First-principles data

With ωB97X-D3(BJ), we obtain for gaseous [(TaCl5)2]⁻ (doublet, anion of: tantalum pentachloride dimer) a least positive Hirshfeld charge at a single Ta center of 0.35 e, a most positive Hirshfeld charge on a single Ta atom of 0.54 e, a least positive Hirshfeld charge at a single Cl center of -0.27 e, a most positive Hirshfeld charge on a single Cl atom of -0.10 e, a minimum Hirshfeld spin population on any Ta atom of 0.01 and a highest Hirshfeld spin population among the tantalum atoms of 0.76.